With rev-vdW-DF2, we obtain for Ni(CH3CH(CH3)NC(CH3)NC(CH3)CH3) adsorbed on Ni-terminated δ-Ni2Si(100) (axes b < a < c) a shortest bond from adsorbate Ni to surface Si of 2.27 Å, a shortest bond from adsorbate Ni to surface Ni of 2.44 Å, a shortest bond from adsorbate C to surface Ni of 2.06 Å, a shortest bond from adsorbate N to surface Ni of 1.88 Å, a longest C-C bond length within the adsorbate of 1.53 Å and a longest C-N bond length within the adsorbate of 1.48 Å.
With rev-vdW-DF2, we obtain for Ni(dmap)2 adsorbed on Ni/Si-terminated NiSi(111) (dmap: 1-dimethylamino-2-propoxide) (remark: some starts fell apart, so it may be short-lived) a shortest bond from adsorbate Ni to surface Si of 2.30 Å, a shortest bond from adsorbate Ni to surface Ni of 2.48 Å, a shortest bond from adsorbate O to surface Si of 1.78 Å, a longest C-C bond length within the adsorbate of 1.53 Å, a longest Ni-O bond length within the adsorbate of 2.09 Å and a longest C-O bond length within the adsorbate of 1.46 Å.
Calculations on adsorbed NiI<sub>2</sub> on Si-terminated NiSi<sub>2</sub>(111) with rev-vdW-DF2 yield a shortest bond from adsorbate Ni to surface Si of 2.33 Å, a shortest bond from adsorbate Ni to surface Ni of 2.49 Å, a shortest bond from adsorbate I to surface Si of 2.64 Å and a longest Ni-I bond length within the adsorbate of 2.59 Å.
With r2SCAN+rVV10, we obtain for NiCp2 adsorbed on bare Si(100), with buckled dimers (p(2×2)) (coverage 0.85 per nm², intact) (remark: partly dissociated, with a bond stretched by over 18%) a shortest bond from adsorbate Ni to surface Si of 2.27 Å, a shortest bond from adsorbate C to surface Si of 1.94 Å, a largest change in Ni-C bond length on adsorption of 1.295 Å, a largest change in C-C bond length on adsorption of 0.092 Å and a largest change in C-H bond length on adsorption of 0.015 Å.